First-principles data

cubic Sr2TiSnO6 (Fm-3m, no. 225), biaxially strained by -2% in the (001) plane; PET-MAD-S 1.6 (machine-learned potential); strain energy: 12.38 meV per atom; average in-plane stress (tensile positive): -8.138 GPa
BiSb3Se3Te3, nanosheet, both in-plane lattice constants changed by +1.2%; MACE-MPA-0 (machine-learned potential); strain energy: 1.760 meV per atom; mean normal membrane stress (tension positive): 0.728 N/m
trigonal Mo2SSe2Te (P3m1, no. 156), [11-20], [0001] shear strain component = +4.5%; PBE+D3(BJ); strain energy: 2.707 meV per atom; shear stress: 0.893 GPa
monoclinic BaPbZr2O6 (Cm, no. 8), under biaxial strain of -2.25% in the (100) plane, other dimensions fixed; SevenNet-l3i5 (machine-learned potential); strain energy: 16.42 meV per atom; average in-plane stress (tensile positive): -8.070 GPa
monoclinic ordered Hf0.75Zr0.25Se2 (C2/m, no. 12), biaxially strained by +1% in the (100) plane; PBE+D3(BJ); strain energy: 1.979 meV per atom; average in-plane stress (tensile positive): 1.333 GPa
monoclinic LaZr3Si4 (Pm, no. 6), biaxially strained by -0.75% in the (001) plane; PET-MAD-S 1.6 (machine-learned potential); strain energy: 1.316 meV per atom; average in-plane stress (tensile positive): -1.493 GPa
FePtNi2 (R-3m), +1% uniaxial strain along [0001], other dimensions held; EAM (force field); strain energy: 0.980 meV per atom; uniaxial stress (+ tensile, − compressive): 2.594 GPa
Cs2CuNbSe4 (Fddd), +1.5% uniaxial strain along [001]; PET-OMat-S (machine-learned potential); strain energy: 0.400 meV per atom; uniaxial stress (+ tensile, − compressive): 0.232 GPa
HfZr2CN2 (C2/m), +1% biaxial strain in the (001) plane, other dimensions held; PET-OMat-S (machine-learned potential); strain energy: 4.143 meV per atom; average in-plane stress (tensile positive): 5.327 GPa
monoclinic CoNi3O4 (P2/m, no. 10), [100] axis strained by +1.5%, remaining dimensions unchanged; rigid-ion Morse (force field); strain energy: 2.089 meV per atom; uniaxial stress (+ tensile, − compressive): 4.753 GPa
trigonal ordered Hg0.5Zn0.5S (P3m1, no. 156), +1% [11-20] uniaxial strain; PET-OMat-S+D3(BJ) (machine-learned potential); strain energy: 0.398 meV per atom; uniaxial stress (+ tensile, − compressive): 0.549 GPa
PdSn4 (Ccce), -2.25% biaxial strain in the (100) plane, other dimensions held; DFT (PBE); strain energy: 10.80 meV per atom; average in-plane stress (tensile positive): -3.282 GPa
In3Ga2As2Sb3 (Cm), +1.5% uniaxial strain along [100]; SevenNet-l3i5 (machine-learned potential); strain energy: 1.119 meV per atom; uniaxial stress (+ tensile, − compressive): 0.775 GPa
trigonal ordered Na0.75Li0.25S (P-3m1, no. 164), under biaxial strain of +2.4% in the (0001) plane, other dimensions fixed; PET-MAD-S 1.6+D3(BJ) (machine-learned potential); strain energy: 6.287 meV per atom; average in-plane stress (tensile positive): 1.995 GPa
ReO3-type tungstic oxide, biaxially strained by -1% in the (001) plane; AM05; strain energy: 6.583 meV per atom; average in-plane stress (tensile positive): -7.360 GPa
rhombohedral ordered Hf0.6Zr0.4N (R-3m, no. 166), biaxially strained by +2% in the (0001) plane; DFT (PBE) (remark: doubtful); strain energy: 12.43 meV per atom
trigonal ordered In0.5Ga0.5N (P3m1, no. 156), biaxially strained by +1.2% in the (0001) plane; DFT (PBEsol); strain energy: 3.349 meV per atom; average in-plane stress (tensile positive): 3.429 GPa
rhombohedral Hg2Zn5S6Se (R3m, no. 160), under biaxial strain of -2.25% in the (0001) plane, other dimensions fixed; Stillinger-Weber (force field); strain energy: 11.76 meV per atom; average in-plane stress (tensile positive): -3.924 GPa
trigonal GaAlNP (P3m1, no. 156), +1.2% [11-20] uniaxial strain; DFT (PBEsol); strain energy: 0.891 meV per atom; uniaxial stress (+ tensile, − compressive): 1.513 GPa
monoclinic Cu2ScAlO4 (C2/m, no. 12), [010] axis strained by +1%, remaining dimensions unchanged; DFT (r2SCAN); strain energy: 0.700 meV per atom; uniaxial stress (+ tensile, − compressive): 2.384 GPa
orthorhombic ordered Ge0.3Si0.7 (Imm2, no. 44), biaxially strained by +1.6% in the (001) plane; GFN1-xTB (tight binding); strain energy: 4.257 meV per atom; average in-plane stress (tensile positive): 1.847 GPa
gallium(II) sulfide, nanosheet, both in-plane lattice constants changed by +2.4%; PET-OMat-S (machine-learned potential); strain energy: 9.469 meV per atom; mean normal membrane stress (tension positive): 2.081 N/m
rhombohedral CePbGa2O6 (R32, no. 155), -0.75% [0001] uniaxial strain; DFT (PBE); strain energy: 0.508 meV per atom; uniaxial stress (+ tensile, − compressive): -1.510 GPa
orthorhombic Sn2PO4Cl (Ama2, no. 40), biaxially strained by +0.8% in the (001) plane; PET-OMAD-S (machine-learned potential); strain energy: 0.561 meV per atom; average in-plane stress (tensile positive): 0.649 GPa